otherwise H-terminated diamond (111) surface, reaction NH2* → NH2(g) (desorption of a radical) at a surface C atom, with an H-terminated C neighbour, 0.88 nm² supercell; r2SCAN+rVV10; pre-cleavage C-N bond length: 1.47 Å